DFT results

When the Ag atom at a Σ9 [1-10] asymmetric tilt boundary with (111)/(-1-15) boundary planes in fcc Cu (1.00 nm² per solute atom) is calculated with r2SCAN meta-GGA (remark: this method missed its lab check), the energy change on moving the solute from a substitutional site in bulk Cu to the most stable segregation site is -0.44 eV.